Q: What does r2SCAN give for (Zn, Si)-codoped w-AlN with Zn on 16.7% and Si on 16.7% of cation sites (biaxially strained (-3%) (0001) film, single Al32Zn8Si8N48 SQS, coherent polarization reversal through the layered hexagonal phase) (remark: not checked against measurements)?
A: The switching barrier is 678.2 meV per formula unit, the energy of the reversed state relative to the start, with the dopants left in place is 0.4 meV per formula unit and the spontaneous polarization (half the charge switched along c) is 151.7 μC/cm².